Computed values

hybrid DFT (HSE06) predicts that rhombohedral V2Mo3 (R-3m, rhombohedral) has a formation enthalpy of -0.15 eV atom⁻¹.